First-principles data

| Compound | Symmetry | Theory | Result |
|---|---|---|---|
| AcCeRb$_{2}$Se$_{4}$ | P2/m, No. 10 | r2SCAN+rVV10 | ⟨V$_{Bader}$⟩(Rb) 29.4 Å^3; ⟨V$_{Bader}$⟩(Ce) 22.0 Å^3; ⟨V$_{Bader}$⟩(Ac) 26.0 Å^3; ⟨V$_{Bader}$⟩(Se) 42.2 Å^3 |
| W$_{2}$Ta$_{4}$Ti$_{3}$ | P$\bar{1}$, No. 2 | r2SCAN | ⟨V$_{Bader}$⟩(Ti) 11.5 Å^3; ⟨V$_{Bader}$⟩(Ta) 18.9 Å^3; ⟨V$_{Bader}$⟩(W) 21.9 Å^3 |
| Zr2CoSi | P21/m | r2SCAN | ⟨V$_{Bader}$⟩(Zr) 14.9 Å^3; ⟨V$_{Bader}$⟩(Co) 18.5 Å^3; ⟨V$_{Bader}$⟩(Si) 21.1 Å^3 |
| Sc4GaSiO | Cmcm | r2SCAN | ⟨V$_{Bader}$⟩(Sc) 12.0 Å^3; ⟨V$_{Bader}$⟩(Ga) 33.5 Å^3; ⟨V$_{Bader}$⟩(Si) 34.0 Å^3; ⟨V$_{Bader}$⟩(O) 11.6 Å^3 |
| UCs$_{3}$Cl$_{6}$ | P2$_{1}$/c, No. 14 | r2SCAN+U | ⟨V$_{Bader}$⟩(Cs) 40.3 Å^3; ⟨V$_{Bader}$⟩(U) 21.8 Å^3; ⟨V$_{Bader}$⟩(Cl) 38.3 Å^3 |
| AuRh$_{4}$Sr$_{2}$Sb$_{3}$ | P$\bar{4}$m2, No. 115 | r2SCAN | ⟨V$_{Bader}$⟩(Sr) 18.4 Å^3; ⟨V$_{Bader}$⟩(Rh) 21.6 Å^3; ⟨V$_{Bader}$⟩(Au) 22.6 Å^3; ⟨V$_{Bader}$⟩(Sb) 23.6 Å^3 |
| V$_{2}$MnMgO$_{6}$ | Cm, No. 8 | r2SCAN+U | ⟨V$_{Bader}$⟩(Mg) 5.0 Å^3; ⟨V$_{Bader}$⟩(Mn) 12.3 Å^3; ⟨V$_{Bader}$⟩(V) 7.2 Å^3; ⟨V$_{Bader}$⟩(O) 15.1 Å^3 |
| CuMoZrHf | F$\bar{4}$3m, No. 216 | r2SCAN | ⟨V$_{Bader}$⟩(Hf) 15.4 Å^3; ⟨V$_{Bader}$⟩(Zr) 14.8 Å^3; ⟨V$_{Bader}$⟩(Mo) 23.4 Å^3; ⟨V$_{Bader}$⟩(Cu) 17.1 Å^3 |
| CrAuO$_{4}$ | P2$_{1}$/m, No. 11 | r2SCAN+U | ⟨V$_{Bader}$⟩(Au) 18.4 Å^3; ⟨V$_{Bader}$⟩(Cr) 7.6 Å^3; ⟨V$_{Bader}$⟩(O) 15.1 Å^3 |
| IrNi$_{2}$CuO$_{6}$ | P1, No. 1 | r2SCAN+U | ⟨V$_{Bader}$⟩(Cu) 9.0 Å^3; ⟨V$_{Bader}$⟩(Ni) 8.5 Å^3; ⟨V$_{Bader}$⟩(Ir) 10.8 Å^3; ⟨V$_{Bader}$⟩(O) 10.8 Å^3 |
| Ni3PdPt3 | R-3 | r2SCAN | ⟨V$_{Bader}$⟩(Ni) 10.4 Å^3; ⟨V$_{Bader}$⟩(Pd) 14.2 Å^3; ⟨V$_{Bader}$⟩(Pt) 16.2 Å^3 |
| Ir$_{2}$Nd$_{5}$ | C2/c, No. 15 | r2SCAN | ⟨V$_{Bader}$⟩(Nd) 26.2 Å^3; ⟨V$_{Bader}$⟩(Ir) 35.7 Å^3 |
| ZnAg$_{3}$Ba$_{4}$ | Pmm2, No. 25 | r2SCAN | ⟨V$_{Bader}$⟩(Ba) 34.6 Å^3; ⟨V$_{Bader}$⟩(Ag) 38.7 Å^3; ⟨V$_{Bader}$⟩(Zn) 35.9 Å^3 |
| C$_{8}$H$_{5}$NO$_{4}$ | Pna2$_{1}$, No. 33 | r2SCAN+rVV10 | ⟨V$_{Bader}$⟩(C) 9.6 Å^3; ⟨V$_{Bader}$⟩(H) 5.6 Å^3; ⟨V$_{Bader}$⟩(O) 16.1 Å^3; ⟨V$_{Bader}$⟩(N) 7.4 Å^3 |
| Mn$_{24}$Ta$_{5}$ | I$\bar{4}$3m, No. 217 | r2SCAN | ⟨V$_{Bader}$⟩(Ta) 16.5 Å^3; ⟨V$_{Bader}$⟩(Mn) 13.7 Å^3 |
| Mo$_{6}$Ta | I4/mmm, No. 139 | r2SCAN | ⟨V$_{Bader}$⟩(Ta) 15.2 Å^3; ⟨V$_{Bader}$⟩(Mo) 16.1 Å^3 |
| Pu$_{2}$PaLi$_{3}$S$_{6}$ | C2/m, No. 12 | r2SCAN | ⟨V$_{Bader}$⟩(Li) 4.0 Å^3; ⟨V$_{Bader}$⟩(Pa) 20.0 Å^3; ⟨V$_{Bader}$⟩(Pu) 20.8 Å^3; ⟨V$_{Bader}$⟩(S) 30.7 Å^3 |
| TiSc$_{2}$MnO$_{6}$ | P2$_{1}$/c, No. 14 | r2SCAN+U | ⟨V$_{Bader}$⟩(Mn) 9.6 Å^3; ⟨V$_{Bader}$⟩(Sc) 8.7 Å^3; ⟨V$_{Bader}$⟩(Ti) 6.7 Å^3; ⟨V$_{Bader}$⟩(O) 12.5 Å^3 |
| IrNiTi$_{2}$ | Fm$\bar{3}$m, No. 225 | r2SCAN | ⟨V$_{Bader}$⟩(Ti) 9.4 Å^3; ⟨V$_{Bader}$⟩(Ni) 14.4 Å^3; ⟨V$_{Bader}$⟩(Ir) 23.5 Å^3 |
| hollandite Ir$_{4}$KO$_{8}$ | I4/m, No. 87 | r2SCAN | ⟨V$_{Bader}$⟩(K) 19.0 Å^3; ⟨V$_{Bader}$⟩(Ir) 12.7 Å^3; ⟨V$_{Bader}$⟩(O) 11.1 Å^3 |
| GdP$_{5}$ | P2$_{1}$/m, No. 11 | r2SCAN | ⟨V$_{Bader}$⟩(Gd) 17.9 Å^3; ⟨V$_{Bader}$⟩(P) 21.3 Å^3 |
| SnCo$_{10}$B$_{3}$ | Fm$\bar{3}$m, No. 225 | r2SCAN | ⟨V$_{Bader}$⟩(Co) 10.6 Å^3; ⟨V$_{Bader}$⟩(Sn) 14.8 Å^3; ⟨V$_{Bader}$⟩(B) 7.5 Å^3 |
| In$_{7}$AuBa$_{2}$ | P$\bar{4}$m2, No. 115 | r2SCAN | ⟨V$_{Bader}$⟩(Ba) 29.6 Å^3; ⟨V$_{Bader}$⟩(Au) 30.7 Å^3; ⟨V$_{Bader}$⟩(In) 28.8 Å^3 |
| AlCu$_{2}$Sr | P6$_{3}$/mmc, No. 194 | r2SCAN | ⟨V$_{Bader}$⟩(Sr) 21.7 Å^3; ⟨V$_{Bader}$⟩(Cu) 23.6 Å^3; ⟨V$_{Bader}$⟩(Al) 15.7 Å^3 |
| SrPdWO6 | P312 | r2SCAN | ⟨V$_{Bader}$⟩(Sr) 17.7 Å^3; ⟨V$_{Bader}$⟩(Pd) 11.1 Å^3; ⟨V$_{Bader}$⟩(W) 8.7 Å^3; ⟨V$_{Bader}$⟩(O) 14.7 Å^3 |
| PbSnS2 | Pmc21 | r2SCAN+rVV10 | ⟨V$_{Bader}$⟩(Pb) 24.0 Å^3; ⟨V$_{Bader}$⟩(Sn) 23.1 Å^3; ⟨V$_{Bader}$⟩(S) 26.9 Å^3 |
| VSe2F5 | P-1 | r2SCAN+U+rVV10 | ⟨V$_{Bader}$⟩(V) 6.3 Å^3; ⟨V$_{Bader}$⟩(Se) 25.1 Å^3; ⟨V$_{Bader}$⟩(F) 13.9 Å^3 |
| Co$_{4}$UB$_{4}$ | P4$_{2}$/nmc, No. 137 | r2SCAN | ⟨V$_{Bader}$⟩(U) 16.7 Å^3; ⟨V$_{Bader}$⟩(Co) 9.8 Å^3; ⟨V$_{Bader}$⟩(B) 7.9 Å^3 |
| SrCu6Ga6 | Immm | r2SCAN | ⟨V$_{Bader}$⟩(Sr) 16.5 Å^3; ⟨V$_{Bader}$⟩(Cu) 13.6 Å^3; ⟨V$_{Bader}$⟩(Ga) 15.9 Å^3 |
| Au$_{6}$Cu$_{5}$Sb | P2/m, No. 10 | r2SCAN | ⟨V$_{Bader}$⟩(Cu) 11.4 Å^3; ⟨V$_{Bader}$⟩(Au) 18.8 Å^3; ⟨V$_{Bader}$⟩(Sb) 18.7 Å^3 |
| NbBaFrS$_{4}$ | P2$_{1}$/m, No. 11 | r2SCAN+rVV10 | ⟨V$_{Bader}$⟩(Fr) 43.2 Å^3; ⟨V$_{Bader}$⟩(Ba) 27.1 Å^3; ⟨V$_{Bader}$⟩(Nb) 14.1 Å^3; ⟨V$_{Bader}$⟩(S) 35.2 Å^3 |
| Co$_{4}$EuLiP$_{4}$ | P4/mmm, No. 123 | r2SCAN | ⟨V$_{Bader}$⟩(Li) 3.5 Å^3; ⟨V$_{Bader}$⟩(Eu) 18.1 Å^3; ⟨V$_{Bader}$⟩(Co) 11.5 Å^3; ⟨V$_{Bader}$⟩(P) 17.7 Å^3 |